First-principles data

silicon, Fe<sub>i</sub>–Al<sub>Si</sub> center, charge +1, spin 2, about Cs symmetry, nucleus: Fe with 1 Al at 2.45 Å and 9 Si at 2.47 to 2.90 Å, part of the defect and with the most spin; HSE; net spin on the atom (in its Voronoi cell) 3.160 electrons; net s spin on the atom (in its PAW sphere) 0.018 electrons; net p spin on the atom (in its PAW sphere) 0.016 electrons; net d spin on the atom (in its PAW sphere) 3.115 electrons